Computed values

According to r2SCAN + harmonic transition-state theory, a regular Si–O bond near the SiO$_{2}$/Si$_{0.5}$Ge$_{0.5}$(001) interface, with the Si$_{0.5}$Ge$_{0.5}$ strained to Si (0.6 Å into the Si0.5Ge0.5 from interface 1, total charge 0, reaction: Si-O + NH3 → Si-NH2 + H-O) (remark: one path at one site in one model; the bonds that change differ from those named; more than one step, with one saddle converged; only H's modes are counted; no tunnelling; not checked against measurements) has a kinetic isotope effect on the forward rate, hydrogen over deuterium (at 125 °C) of 4.1, a kinetic isotope effect on the forward rate, hydrogen over deuterium (at 400 °C) of 2.4, a kinetic isotope effect on the reverse rate, hydrogen over deuterium (at 125 °C) of 3.4 and a kinetic isotope effect on the reverse rate, hydrogen over deuterium (at 400 °C) of 2.3.
According to r2SCAN + harmonic transition-state theory, a Ge dangling bond (backed by three Si) near the interface of SiO2 on relaxed Si0.75Ge0.25(001) (0.5 Å into the Si0.75Ge0.25 from interface 2, total charge 0, reaction: Ge• + HF → Ge-F + H) (remark: one path at one site in one model; only H's modes are counted; no tunnelling; not checked against measurements) has a kinetic isotope effect on the forward rate, hydrogen over deuterium (at 125 °C) of 8.0, a kinetic isotope effect on the forward rate, hydrogen over deuterium (at 400 °C) of 3.3, a kinetic isotope effect on the reverse rate, hydrogen over deuterium (at 125 °C) of 1.4 and a kinetic isotope effect on the reverse rate, hydrogen over deuterium (at 400 °C) of 1.4.
According to r2SCAN + harmonic transition-state theory, oxygen vacancy (V_O) close to the interface between amorphous La$_{2}$O$_{3}$ and amorphous HfO$_{2}$ (0.5 Å into the amorphous La2O3 from interface 1, total charge +2, reaction: among the atoms of H in the O vacancy + H on a nearby anion, a step that breaks La-O, La-O, La-O, La-O, La-H, Hf-O, Hf-H and O-H and forms La-H, La-O, La-O, La-O, La-H, La-H, O-H, Hf-O and Hf-H) (remark: one path at one site in one model; a more direct path may be much lower; may include a change elsewhere in the stack; the reactants have a lower arrangement; only H's modes are counted; no tunnelling; not checked against measurements) has a kinetic isotope effect on the forward rate, hydrogen over deuterium (at 125 °C) of 2.6 and a kinetic isotope effect on the forward rate, hydrogen over deuterium (at 400 °C) of 1.9.
According to r2SCAN + harmonic transition-state theory, a Si dangling bond (backed by three Si, a centre of the Pb family) near the interface of Si(001)/SiO$_{2}$ interface (0.9 Å into the Si from interface 1, total charge 0, reaction: Si• + H2 → Si-H + H) (remark: one path at one site in one model; the released atom ends up bonded, not free; only H's modes are counted; no tunnelling; the same calculation in HSE06 missed its lab check) has a kinetic isotope effect on the forward rate, hydrogen over deuterium (at 125 °C) of 4.8 and a kinetic isotope effect on the forward rate, hydrogen over deuterium (at 400 °C) of 2.9.
At the r2SCAN + harmonic transition-state theory level, the near-interface indium dangling bond (backed by two phosphorus atoms and one oxygen atom) in a stack of Al$_{2}$O$_{3}$ on indium-terminated InP(001) (0.4 Å into the InP from interface 2, the lower cation-terminated (001) face of InP against Al2O3, total charge +1, reaction: In-H + H in a bond of the channel → bare In + H2) (remark: one path at one site in one model; the bonds that change differ from those named; the reactants have a lower arrangement; only H's modes are counted; no tunnelling; not checked against measurements) shows a kinetic isotope effect on the forward rate, hydrogen over deuterium (at 125 °C) of 2.9 and a kinetic isotope effect on the forward rate, hydrogen over deuterium (at 400 °C) of 2.0.
According to r2SCAN + harmonic transition-state theory, an As dangling bond backed by two Ga and one As, near the Al$_{2}$O$_{3}$/As-terminated GaAs(001) interface (1.2 Å into the GaAs from interface 1, the upper As-terminated (001) face of GaAs against Al2O3, total charge 0, reaction: As-H → bare As + H in a nearby bond) (remark: one path at one site in one model; only H's modes are counted; no tunnelling; not checked against measurements) has a kinetic isotope effect on the forward rate, hydrogen over deuterium (at 125 °C) of 1.9 and a kinetic isotope effect on the forward rate, hydrogen over deuterium (at 400 °C) of 1.6.
At the r2SCAN + harmonic transition-state theory level, an O vacancy near the interface of Al2O3 on Al0.25Ga0.75N(0001) (1.1 Å into the amorphous Al2O3 from interface 2, the N face, (000-1), of Al0.25Ga0.75N against Al2O3, total charge +2, reaction: among the atoms of H in the O vacancy + H on a nearby anion, a step that breaks Al-O, Al-O, O-Al and O-H and forms O-H) (remark: one path at one site in one model; a more direct path may be much lower; only H's modes are counted, with one too many at the saddle; no tunnelling; not checked against measurements) shows a kinetic isotope effect on the forward rate, hydrogen over deuterium (at 125 °C) of 2.4, a kinetic isotope effect on the forward rate, hydrogen over deuterium (at 400 °C) of 1.6, a kinetic isotope effect on the reverse rate, hydrogen over deuterium (at 125 °C) of 2.5 and a kinetic isotope effect on the reverse rate, hydrogen over deuterium (at 400 °C) of 1.6.
At the r2SCAN + harmonic transition-state theory level, a Si dangling bond back-bonded to three C atoms near the Al$_{2}$O$_{3}$/4H-SiC(0001) interface (0.9 Å into the 4H-SiC from interface 1, the Si face, (0001), of 4H-SiC against Al2O3, total charge 0, reaction: Si-H + H′2 → Si-H′ + HH′) (remark: one path at one site in one model; only H's modes are counted; no tunnelling; the same calculation in HSE06 missed its lab check) shows a kinetic isotope effect on the forward rate, hydrogen over deuterium (at 125 °C) of 3.1, a kinetic isotope effect on the forward rate, hydrogen over deuterium (at 400 °C) of 2.4, a kinetic isotope effect on the reverse rate, hydrogen over deuterium (at 125 °C) of 3.2 and a kinetic isotope effect on the reverse rate, hydrogen over deuterium (at 400 °C) of 2.4.